amorphous InGaZnO4 of low density (5.24 g/cm³), O atom (bonded to 2 In and 1 Ga; 3.87 Å from the defect) at interstitial H (charge -1; as H on metal; nearest metals In at 1.7 Å, Ga at 3.1 Å, Ga at 3.5 Å, Zn at 3.7 Å and Ga at 3.7 Å); r2SCAN meta-GGA (remark: not checked against measurements; a learned potential made the glass; usually not the lowest form at this charge; without the cell's charged background, about 0.2 eV higher per unit of positive charge; with the core hole its sign may differ); initial-state O 1s core-level binding energy shift relative to the O average in the defect-free film -0.44 eV; defect-induced initial-state shift in the O 1s binding energy of the same atom 0.24 eV